First-principles data

RPBE at r2SCAN's lattice predicts that the platinum–oxygen complex (Pt_Si–O_i) in Si (Cs-symmetric defect, net charge +1) has a mean bond length d_O–Si from the defect O to its 2 nearest Si atoms (64-atom host supercell, 1×1×1 k-mesh) of 1.635 Å.